Formula & Space group & Case & Theory & Remark & Result \\
\hline
a free-standing (110) film of 6 cation layers cut from tetragonal (P42/nmc) ZrO2 & - & indexed on a 3.6 × 3.6 × 5.2 Å cell, with 2 NH3 taken up on each face per 26 Å² cell & one-shot HSE06 on r2SCAN+rVV10 orbitals and geometries & not checked against measurements; it may have no barrier to the lower form; sensitive to the arrangement of H; only metastable; the k-mesh can miss a band edge & electron affinity (from the bulk band edge, mean of both faces) 0.41 eV \\
gaseous Co(NO)⁻ & - & doublet, anion of: nitrosylcobalt & ωB97X-D3(BJ) & - & Co-N distance 1.877 Å \\
amorphous HfO2 and amorphous SiO2 between TiN(001) electrodes with 1.7 more O per nm² & - & Si atom (bonded to 4 O at 1.63 to 1.67 Å; 2.3 Å from the defect's centre; 3.5 Å into the amorphous SiO2 from the electrode's outer plane) at interstitial H (2.3 Å into the amorphous SiO2 from the electrode's outer plane) in a stack & r2SCAN ΔSCF & atoms' shifts narrowly missed their lab check; one small model of the interface; the oxide's binding energies are probably too high & core-level Si 2p binding energy (from the Fermi level, calibrated to one measured line) 104.17 eV \\
reaction Ru(C6H6)(chd)* → Ru(chd)* + C6H6* on Ru(0001) precovered with 10.1 H per nm² & - & 1.59 nm² cell, chd: 1,3-cyclohexadiene & harmonic transition-state theory on r2SCAN+rVV10//rev-vdW-DF2 & the same calculation in rev-vdW-DF2 missed its lab check on clean surfaces' barriers; the search may have missed a lower arrangement of the layer; the path may rise further; any barrier to entering the layer is left out; only an estimate, as no saddle converged; may be too fast, as any rise to the separated fragments isn't counted & log10 of the reaction probability per collision from the gas (300 °C, if the layer doesn't block it) 0.0 \\
clean TiN(100) & - & bis(ethylcyclopentadienyl)ruthenium adsorbed on a full inhibitor layer of pyrrole (bound by pyrrole → C4H4N* + ½ H2; 3.9 per nm²), lateral cell area: 1.78 nm² & r2SCAN+rVV10 & the inhibitors move aside, over an unknown barrier & shortest distance from the molecule's Ru to an inhibitor's H 3.02 Å; height of the precursor's Ru above the undisturbed layer's top heavy atom 1.7 Å; net Bader charge of the adsorbed molecule 0.04 e \\
reaction MoO$_2$Cl* → MoO$_2$* + Cl* on Mo$_3$Si(110) & - & - & non-spin-polarized r2SCAN+rVV10//rev-vdW-DF2 & the same calculation in rev-vdW-DF2 missed its lab check; these minima needn't be the lowest & forward barrier from the local minimum just before the transition state 0.436 eV; reverse barrier from the local minimum just after the transition state 0.279 eV \\
monoclinic ScAl$_7$N$_8$ & Cm & As$_{\mathrm{Al}}$ center, ordered-alloy cell, site 2a, N coordination number 4, mean interatomic distance to these N atoms 1.91 Å & DD-RSH-CAM & a further charge may be stable & highest stable charge 2 e \\
Si & - & Mo$_{\mathrm{i}}$ center, charge state q = 0 & DFT-r2SCAN & - & on-site force constant of Mo (in any direction) 15.9 eV/Å² \\
reaction cod* → cyclo[CH2CH2CHCHCH2CHCHCH]* + H* on Si-terminated PtSi(011) (axes b < a < c) & - & cod: 1,5-cyclooctadiene & harmonic transition-state theory on RPBE//rev-vdW-DF2 & the surface itself rearranges & log10 of the backward rate constant in s⁻¹ (300 °C, per site at unit coverages) 0.7 \\
the gas-phase oxidative addition IrCl(CO)3 + Si2H6 → Ir(SiH3)2Cl(CO)3 & - & - & transition-state theory with Eckart tunneling on CCSD(T)//ωB97X-D3(BJ) & the same calculation in ωB97M-V missed its lab check on rates; may be far slower at low pressure; its basis overbinds saddles with such heavy atoms, so the barrier is probably too low & log10 of the rate constant in cm³ molecule⁻¹ s⁻¹ (100 °C, high-pressure limit) -21.9; log10 of the rate constant in cm³ molecule⁻¹ s⁻¹ (200 °C, high-pressure limit) -20.4; log10 of the rate constant in cm³ molecule⁻¹ s⁻¹ (300 °C, high-pressure limit) -19.3; log10 of the rate constant in cm³ molecule⁻¹ s⁻¹ (400 °C, high-pressure limit) -18.6 \\
the gas-phase dissociation CHI2⁻ → CHI⁻ + I & - & - & ωB97M-V//ωB97X-D3(BJ) & not checked against measurements & dissociation energy at 0 K 2.61 eV \\
amorphous In-Ga-O with In:Ga = 3:1 & - & O atom (bonded to 3 In and 1 Ga; 2.90 Å from the defect) at an O vacancy holding one H (charge +1; as H on metal; the missing O was bonded to 3 In and 1 Ga; nearest metals In at 2.1 Å, In at 2.4 Å, In at 2.5 Å, Ga at 3.2 Å and Ga at 3.4 Å) & HSE06 on r2SCAN geometries & such values missed their lab check; a learned potential made the glass; includes a lasting rearrangement of the glass & quadrupole coupling C_Q of ¹⁷O -3.16 MHz \\
amorphous In-Zn-O with In:Zn = 1:1 & - & O atom (bonded to 1 In and 3 Zn; 3.32 Å from the defect) at interstitial H (charge +1; as a hydroxyl; nearest metals Zn at 2.2 Å, Zn at 2.3 Å, In at 2.4 Å, Zn at 2.8 Å and In at 2.9 Å) & LAK on r2SCAN geometries & such values missed their lab check; a learned potential made the glass & quadrupole coupling C_Q of ¹⁷O -1.60 MHz \\
gaseous BO(OH) & - & name: hydroxooxoboron & PBE0-D3(BJ)//ωB97X-D3(BJ) & not checked against measurements & vertical ionization energy 12.22 eV; adiabatic ionization energy 11.79 eV \\
short-circuited Pt/PbTiO$_3$/Pt heterostructure (tetragonal P4mm film, all layers (001)-oriented) & - & 13 cation planes thick, ending in PbO, fcc Pt strained to fit the film, abrupt single-domain model, planes counted from the interface that the polarization points away from & r2SCAN+rVV10 & not checked against measurements & out-of-plane polar cation-anion offset in cation plane 7 0.45 Å; out-of-plane polar cation-anion offset in cation plane 8 0.33 Å; out-of-plane polar cation-anion offset in cation plane 9 0.44 Å; out-of-plane polar cation-anion offset in cation plane 10 0.33 Å; out-of-plane polar cation-anion offset in cation plane 11 0.45 Å; out-of-plane polar cation-anion offset in cation plane 12 0.33 Å \\
β-Si$_3$N$_4$(0001) surface with 6.0 NH$_2$ and 6.0 NH groups per nm² & - & F atom (in C5HF6O2, which has no bond to the surface; bonded to C; one of 6 alike) of reacted hexafluoroacetylacetone (enol) (split into C5HF6O2 (with no bond to the surface) and H (on N)), adsorbed at an areal density of 0.67/nm² & PBEsol ΔSCF on r2SCAN+rVV10 geometries & its lab check passed, but had no case like this; other products may be lower & core-level F 1s binding energy (from the vacuum level of the adsorbate-free surface, calibrated to one measured line) 691.99 eV \\